Simulation summary

Within rev-vdW-DF2, the bond scission of adsorbed PF₃ that gives PF₂* and F* on rhodium (111) (remark: this method missed its lab check) is found to have an energy barrier for the surface reaction from the adsorbed initial state of 1.00 eV and an E_TS − E(gas-phase reactant) of -0.81 eV.
the reaction Al(N(CH3)2)(Cp)* → Al(Cp)* + N(CH3)2* on Al-terminated γ-TiAl(110) was studied in optB88-vdW//rev-vdW-DF2 (remark: the same calculation in rev-vdW-DF2 missed its lab check), where its energy barrier for the surface reaction from the adsorbed initial state equals 0.92 eV.
the TiCl* → Ti* + Cl* step on silicon-terminated C54-TiSi₂(111) was studied in r²SCAN+rVV10//rev-vdW-DF2 (remark: the same calculation in rev-vdW-DF2 missed its lab check), where its energy barrier for the surface reaction from the adsorbed initial state equals 1.26 eV.
the reaction MoF2* → MoF* + F* on Si-terminated hexagonal MoSi2(10-11) was studied in rev-vdW-DF2 (remark: this method missed its lab check; the saddle has no imaginary mode on a rigid slab; the surface itself rearranges; the saddle is mainly another motion than the bond's breaking), where its energy barrier for the surface reaction from the adsorbed initial state equals 0.43 eV.
Within RPBE//rev-vdW-DF2, the dissociation of adsorbed CH₂C(CH₂)CH₂O into adsorbed trimethylenemethane and O on Ru(101̄5) (tmm: trimethylenemethane) is found to have an energy barrier for the surface reaction from the adsorbed initial state of 0.94 eV.
Within RPBE//rev-vdW-DF2, the reaction Mo((CH3)3CN)2(N(CH3)2)2* → Mo((CH3)3CN)2(CH3NCH2)(N(CH3)2)* + H* on Mo(321) (remark: only an estimate, as no saddle converged; further bonds break past the saddle) is found to have an energy barrier for the surface reaction from the adsorbed initial state of 0.91 eV and an E_TS − E(gas-phase reactant) of 0.16 eV.
the dissociation of Al(CH₃CH(CH₂)CH₃)F₂* into Al(CH₃CH(CH₂)CH₃)F* and F* on Al-terminated RuAl(100) was studied in r²SCAN+rVV10//rev-vdW-DF2 (remark: the same calculation in rev-vdW-DF2 missed its lab check), where its energy barrier for the surface reaction from the adsorbed initial state equals 1.27 eV and its E_TS − E(gas-phase reactant) equals -1.60 eV.
Within RPBE//rev-vdW-DF2, the SiClF₃* → SiClF₂* + F* step on the Si-terminated IrSi(011) slab (axes b < a < c) (remark: the reactant is unbound in this method, so this means little) is found to have an energy barrier for the surface reaction from the adsorbed initial state of 1.01 eV.
Within optB88-vdW//rev-vdW-DF2, the reaction CC(C)NH2* → CCNH2* + C* on Co(0001) (remark: the same calculation in rev-vdW-DF2 missed its lab check) is found to have an energy barrier for the surface reaction from the adsorbed initial state of 1.13 eV.
the reaction WH2Cp2* → WHCp2* + H* on W(110) was studied in rev-vdW-DF2 (remark: this method missed its lab check; the barrier may be far too high, as the path may not begin at the reactant's lowest pose; it probably has a faster way to split), where its energy barrier for the surface reaction from the adsorbed initial state equals 0.50 eV and its E_TS − E(gas-phase reactant) equals -4.52 eV.
SiHBr₃* dissociation to SiHBr₂* + Br* over Si-terminated TiSi(210) (lattice constants b < c < a) was studied in optB88-vdW//rev-vdW-DF2 (remark: the same calculation in rev-vdW-DF2 missed its lab check; it probably has a faster way to split), where its energy barrier for the surface reaction from the adsorbed initial state equals 0.09 eV and its E_TS − E(gas-phase reactant) equals -1.66 eV.
Within optB88-vdW//rev-vdW-DF2, the bond scission of adsorbed NHNH that gives NHN* and H* on iridium (111) (remark: the same calculation in rev-vdW-DF2 missed its lab check) is found to have an energy barrier for the surface reaction from the adsorbed initial state of 0.88 eV and an E_TS − E(gas-phase reactant) of -1.18 eV.
dissociation of adsorbed HN(CH₃)₂ into N(CH₃)₂* and H* on Si-terminated NiSi₂(111) was studied in RPBE//rev-vdW-DF2, where its energy barrier for the surface reaction from the adsorbed initial state equals 1.11 eV and its E_TS − E(gas-phase reactant) equals 0.72 eV.
the reaction W((CH3)3CN)2(N(CH3)2)* → W((CH3)3CN)2* + N(CH3)2* on Si-terminated tetragonal WSi2(112) was studied in r²SCAN+rVV10//rev-vdW-DF2 (remark: the same calculation in rev-vdW-DF2 missed its lab check; the barrier may be too low, as DFT didn't follow the whole path), where its energy barrier for the surface reaction from the adsorbed initial state equals 0.40 eV.
Al(N(CH₃)₂)2(MeC(NMe)2)* dissociation to Al(N(CH₃)₂)(MeC(NMe)2)* + N(CH₃)₂* on Al/Sc-terminated Al₃Sc(111) (Me-amd: N,N'-dimethylacetamidinate) was studied in optB88-vdW//rev-vdW-DF2 (remark: the same calculation in rev-vdW-DF2 missed its lab check; the barrier may be too low, as DFT didn't follow the whole path), where its energy barrier for the surface reaction from the adsorbed initial state equals 0.38 eV and its E_TS − E(gas-phase reactant) equals -1.56 eV.
Within r²SCAN+rVV10//rev-vdW-DF2, the reaction Al(CH3)3* → Al(CH3)2* + CH3* on Al-terminated θ-CuAl2(001) precovered with 1.6 dmap per nm² (1.83 nm² cell, dmap: 1-dimethylamino-2-propoxide) (remark: the same calculation in rev-vdW-DF2 missed its lab check on clean surfaces' barriers; the layer rearranges into a higher form than its reference, and a lower one may exist) is found to have an energy barrier for the surface reaction from the adsorbed initial state of 0.15 eV and an E_TS − E(gas-phase reactant) of -0.77 eV.